Q: What does RPBE on r²SCAN geometries give for Fe impurity in AlRu (No. 221) (element-rich limits at μi = μi(pure element) or where a vacancy formation energy reaches zero, other compounds neglected) (remark: the same calculation in r2SCAN missed its lab check; this route is in doubt)?
A: The activation energy for Ru-vacancy-mediated diffusion at equilibrium under Ru-rich conditions, referenced to the most stable site is 4.25 eV, the activation energy for Al-vacancy-mediated diffusion at equilibrium under Ru-rich conditions, referenced to the most stable site is 5.85 eV, the activation energy for Ru-vacancy-mediated diffusion at equilibrium under Al-rich conditions, referenced to the most stable site is 2.45 eV and the activation energy for Al-vacancy-mediated diffusion at equilibrium under Al-rich conditions, referenced to the most stable site is 9.13 eV.

Task: estimate the PBEsol on r²SCAN geometries result for Mo impurity in TiRu (No. 221) (element-rich limits at μi = μi(pure element) or where a vacancy formation energy reaches zero, other compounds neglected) (remark: the same calculation in r2SCAN missed its lab check; this route is in doubt).
Answer: activation energy for Ru-vacancy-mediated diffusion at equilibrium under Ru-rich conditions, referenced to the most stable site 7.42 eV and activation energy for Ru-vacancy-mediated diffusion at equilibrium under Ti-rich conditions, referenced to the most stable site 5.48 eV